Within PBEsol, neutral C_i in CoNi3Si8 (space group Pmmm) (periodic cell with 24 atoms) is found to have a largest displacement of a host atom of 0.554 Å.
Neutral In_i in ordered In0.6Al0.4As0.6Sb0.4 (space group Cm) (periodic cell with 30 atoms) was studied in PBE, where its largest displacement of a host atom equals 0.270 Å.
Neutral H_i in ordered Ge0.5Si0.5O2 (space group Cmmm) (periodic cell with 24 atoms) was studied in PBE, where its largest displacement of a host atom equals 0.193 Å.
Within PBEsol, neutral Ba_i in BaPbNb2O6 (space group Fm-3m) (periodic cell with 30 atoms) is found to have a largest displacement of a host atom of 1.569 Å.